Calculated properties

r²SCAN gives Sc6Ru7Al16 (No. 225) a solar absorptance of a flat surface of 41 %, a Q_LSP (−ε′/ε″) at 633 nm of 0.27, an optical reflectance for 633 nm light of 52 %, a luminous transmittance in daylight (10 nm film) of 33 %, a polarization contrast in reflectance at 633 nm of 0 points and a second-largest principal plasma energy ħω_p as a fraction of the largest of 1.
evGW0 from r2SCAN predicts that NaGaS2 (No. 122) has a smallest direct gap from eigenvalue self-consistent GW0 of 4.73 eV.